InLa2SrN (#123)
functional: r²SCAN+rVV10
shear modulus: 41.6 GPa
E-modulus: 102 GPa
Poisson ratio: 0.23
crystallographic density Dx: 6.00 g cm⁻³
K: 61.8 GPa
universal anisotropy index A^U: 0.05

Ni3Ca2Sr2C5 (#12)
functional: r²SCAN
Re(ε) at 633 nm: 4.3
optical dielectric constant (imaginary part, 633 nm): 8.5

Al16Pd7Ti6 (#225)
functional: r²SCAN
elastic constant C11: 213 GPa
elastic constant C12: 98.0 GPa
elastic constant C44: 91.2 GPa

Ba4AgInO (Cmcm)
functional: r²SCAN
magnetic moment per atom: 0.03 μB per atom

FeTaY (#129)
functional: r²SCAN
ħω_p (intraband, unscreened): 3.60 eV
minimum Drude plasma frequency over polarization directions: 1.93 eV
lowest plasmon excitation energy: 14.97 eV
total solar absorptance of an opaque surface: 46 %
visible light transmission (VLT) through a 10 nm film: 22 %
hyperbolic window width: 0.02 eV

LaScSb (P4/nmm)
functional: r²SCAN+rVV10
formation energy per atom: -1.03 eV/atom

CeSeSI2 (#12)
functional: r²SCAN+rVV10
convex hull distance ΔE_hull: 50 meV/atom
cohesive energy: 3.86 eV/atom
crystallographic density Dx: 4.73 g cm⁻³
heat of formation with spin-orbit effects included: -1.254 eV/atom

AgPt7 (#225)
functional: r²SCAN
average Bader charge of Pt: -0.05 e
average Bader charge of Ag: 0.35 e

defect chalcopyrite Al2HgS4
functional: r²SCAN
Pugh's ratio B/G: 1.88
speed of sound (longitudinal): 4.33 km s⁻¹
sound velocity vT (shear mode): 2.42 km s⁻¹
vm: 2.69 km s⁻¹
Debye temperature TD: 283 K
glass limit of κ_lat: 0.63 W/m-K

SnH3SBr3 (#26)
functional: r²SCAN+rVV10
average Bader charge of Sn: 1.18 e
average Bader charge of H: 0.16 e
average Bader charge of S: 0.22 e
average Bader charge of Br: -0.63 e

CrMnS4 (#10)
functional: r²SCAN+rVV10
μ_0M_s: 0.54 T
spin polarisation at the Fermi level: 63 %

Zn5NiY2 (#63)
functional: r²SCAN
principal EFG component Vzz at the Ni site: 4.47 ×10²¹ V/m²
EFG asymmetry parameter η at the Ni site: 0.27
abs(CQ) for Ni: 17.5 MHz
maximum nickel nuclear quadrupole resonance (NQR) frequency: 8.87 MHz